Computed values

Q: What does LDA on r2SCAN+rVV10 geometries give for a shorted capacitor of polar (Pca21) Hf0.5Zr0.5O2 (001) between W(110) electrodes (8 cation planes thick, ordered alloy, bcc W strained to fit the film, abrupt single-domain model, polarization counted from cubic fluorite, with Ti in place of all the outermost cations at its top interface, polarized toward the top interface) (remark: not checked against measurements)?
A: The electron barrier shift ΔΦe at the upper interface (nonstoichiometric minus stoichiometric) is 0.14 eV.

Q: What does LDA on r2SCAN+rVV10 geometries give for a shorted capacitor of polar (Pca21) HfO2 (001) between Ti-ended TiN(111) electrodes (8 cation planes thick, rock-salt TiN strained to fit the film, abrupt single-domain model, polarization counted from cubic fluorite, with 1 O added for each outermost cation at its top interface, polarized away from the top interface) (remark: not checked against measurements)?
A: The electron barrier shift ΔΦe at the upper interface (nonstoichiometric minus stoichiometric) is 0.39 eV.

Q: What does r2SCAN+rVV10 give for an orthorhombic (Pca2_1) HfO₂(111) ferroelectric capacitor with Ru(0001) electrodes at zero bias (6 cation planes thick, hcp Ru strained to fit the film, abrupt single-domain model, polarization counted from cubic fluorite, with 1/2 O removed and 1/2 N added for each outermost cation at its top interface, polarized toward the top interface) (remark: not checked against measurements)?
A: The electron barrier shift ΔΦe at the upper interface (nonstoichiometric minus stoichiometric) is -0.41 eV.

Task: estimate the LDA on r2SCAN+rVV10 geometries result for a short-circuited metal-insulator-metal stack (metal: Mo(110), insulator: wurtzite Al₀.₆₇Sc₀.₃₃N(0001)) (8 cation planes thick, ordered alloy with zigzag chains of the rarer cation, bcc Mo strained to fit the film, abrupt single-domain model, with 1/3 N removed and 1/3 O added for each outermost cation at its top interface, polarized away from the top interface) (remark: not checked against measurements).
Answer: electron barrier shift ΔΦe at the upper interface (nonstoichiometric minus stoichiometric) 0.00 eV

Task: estimate the r2SCAN+rVV10 result for an orthorhombic (Pca2_1) ZrO₂(001) ferroelectric capacitor with Mo(110) electrodes at zero bias (8 cation planes thick, bcc Mo strained to fit the film, abrupt single-domain model, polarization counted from cubic fluorite, with 1/2 F added for each outermost cation at its top interface, polarized toward the top interface) (remark: not checked against measurements).
Answer: electron barrier shift ΔΦe at the upper interface (nonstoichiometric minus stoichiometric) 0.15 eV